Calculated properties

According to HSE06 ΔSCF on r2SCAN+rVV10 geometries, a Cl atom (bonded to Si, and to Hf of the surface; Cl-Si 2.37 Å, Cl-surface Hf 2.70 Å; one of 2 alike) of intact adsorbed Si2Cl6 on bare, unpassivated (-111) surface of the monoclinic polymorph of HfO2 (at a coverage of 0.76/nm²) (remark: its lab check passed, but had no case like this; at best metastable, as a reacted form is lower) has a core-level Cl 2p3/2 binding energy (from the vacuum level of the adsorbate-free surface, calibrated to one measured line) of 203.67 eV.
According to HSE06 ΔSCF on r2SCAN+rVV10 geometries, a Cl atom (bonded to 2 Ga) of intact adsorbed Ga2Cl6 on α-cristobalite SiO2(101) surface with 4.9 single silanol groups per nm² (at a coverage of 0.61/nm²) (remark: its lab check passed, but had no case like this; partly dissociated, with a bond stretched by over 18%) has a core-level Cl 2p3/2 binding energy (from the vacuum level of the adsorbate-free surface, calibrated to one measured line) of 205.91 eV.
At the PBEsol ΔSCF on r2SCAN+rVV10 geometries level, a Cl atom (bonded to Mo) of intact adsorbed MoOCl4 on bare cubic TaN(100), distorted (coverage 0.65 per nm²) (remark: its lab check passed, but had no case like this; the thin slab distorts; the surface is metastable, as it has a lower form; partly dissociated, with a bond stretched by over 18%; the slab is probably too thin, so it may be 0.4 eV off; at best metastable, as a reacted form is lower) shows a core-level Cl 2p3/2 binding energy (from the Fermi level, calibrated to one measured line) of 197.24 eV.
According to r2SCAN ΔSCF on r2SCAN+rVV10 geometries, a Cl atom (bonded to S; one of 2 alike) of intact adsorbed SOCl2 on Ir(111), with a quarter layer of O in fcc hollows (2×2) (coverage 0.98 per nm²) (remark: at best metastable, as a reacted form is lower) has a core-level Cl 2p3/2 binding energy (from the Fermi level, calibrated to one measured line) of 197.91 eV.
At the r2SCAN ΔSCF on r2SCAN+rVV10 geometries level, a Cl atom (bonded to In of the surface) of reacted Cl2 (split into Cl (on In) and Cl (on As)) on pristine In0.5Ga0.5As(110) (at a coverage of 0.69/nm²) (remark: its lab check passed, but had no case like this; the alloy is an ordered stand-in; other products may be lower) shows a core-level Cl 2p3/2 binding energy (from the vacuum level of the adsorbate-free surface, calibrated to one measured line) of 202.48 eV.
At the r2SCAN ΔSCF on r2SCAN+rVV10 geometries level, a Cl atom (bonded to Ta; one of 4 alike) of intact adsorbed TaCl5 on O-terminated TiN(111) (1 ML of O on the sites of the next N layer, with H on one third of the O atoms) (at a coverage of 1.08/nm²) (remark: its lab check passed, but had no case like this; an idealized termination; a bond of the surface opens) shows a core-level Cl 2p3/2 binding energy (from the Fermi level, calibrated to one measured line) of 198.89 eV.
According to r2SCAN ΔSCF on r2SCAN+rVV10 geometries, a Cl atom (bonded to Al, and to Al of the surface; one of 2 alike) of intact adsorbed AlMeCl2 on clean (0001)-oriented α-Al2O3 surface (at a coverage of 0.73/nm²) (remark: its lab check passed, but had no case like this) has a core-level Cl 2p3/2 binding energy (from the vacuum level of the adsorbate-free surface, calibrated to one measured line) of 204.93 eV.
At the RPBE ΔSCF on r2SCAN+rVV10 geometries level, a Cl atom (bonded to B, and to 2 Cu of the surface) of intact adsorbed BCl3 on bare Cu(100) (coverage 0.99 per nm²) (remark: its lab check passed, but had no case like this) shows a core-level Cl 2p3/2 binding energy (from the Fermi level, calibrated to one measured line) of 199.51 eV.
According to PBEsol ΔSCF on r2SCAN+rVV10 geometries, a Cl atom (bonded to Nb, and to 2 Ru of the surface) of intact adsorbed NbCl5 on Ru(0001), with a quarter layer of O in hcp hollows (2×2) (coverage 0.99 per nm²) (remark: its lab check passed, but had no case like this) has a core-level Cl 2p3/2 binding energy (from the Fermi level, calibrated to one measured line) of 198.86 eV.
According to PBEsol ΔSCF on r2SCAN+rVV10 geometries, a Cl atom (in Cl2HSi; bonded to Si; Cl-Si 2.11 Å) of reacted SiHCl3 (split into Cl2HSi (on O) and Cl (on In)) on uncovered (111) face of In2O3 in its bixbyite form (at a coverage of 0.56/nm²) (remark: its lab check passed, but had no case like this; other products may be lower) has a core-level Cl 2p3/2 binding energy (from the vacuum level of the adsorbate-free surface, calibrated to one measured line) of 205.66 eV.
At the HSE06 ΔSCF on r2SCAN+rVV10 geometries level, a Cl atom (bonded to 3 La of the surface) of reacted Si2Cl6 (split into Cl4Si2 (on La and O) and 2 × Cl (on La)) on bare hexagonal La2O3(0001) (coverage 0.83 per nm²) (remark: its lab check passed, but had no case like this; other products may be lower; a little less sure, as it converged slowly) shows a core-level Cl 2p3/2 binding energy (from the vacuum level of the adsorbate-free surface, calibrated to one measured line) of 202.45 eV.
At the r2SCAN ΔSCF on r2SCAN+rVV10 geometries level, a surface Cl atom (bonded to Si of the adsorbate; 3.5 Å above the adsorbate-free surface's top heavy atom) beside reacted SiH2I2 (split into ClH2ISi (with Cl from the slab, with no bond to the surface) and I (on Ge)) on (100)-oriented Si0.5Ge0.5 in the 2×1 dimer reconstruction with one chemisorbed Cl at every dimer atom (at a coverage of 0.82/nm²) (remark: its lab check passed, but had no case like this; one random arrangement of the alloy; other products may be lower) shows a core-level Cl 2p3/2 binding energy (from the vacuum level of the adsorbate-free surface, calibrated to one measured line) of 205.24 eV.